DFT results

compound, case, theory, remark, charge state with the lowest formation energy [e]
an extra Zr atom in hydrogenated amorphous silicon nitride (SiN:H) with 20% H, Fermi level at mid-gap, r²SCAN, not checked against measurements; the glass is a bond-switching model; no lower charge was tried; the guest binds to a flaw of the glass in some cells, 0.00
interstitially incorporated Mg in amorphous Zn2SiO4, Fermi level at mid-gap, r2SCAN+rVV10 on r2SCAN geometries, not checked against measurements; a learned potential made the glass, 2
interstitially incorporated Pt in amorphous HfO2, Fermi level at mid-gap, HSE06 on r2SCAN geometries, not checked against measurements; a learned potential made the glass, 0.00
interstitially incorporated Mn in amorphous HfO2, Fermi level at mid-gap, r²SCAN, not checked against measurements; a learned potential made the glass, 2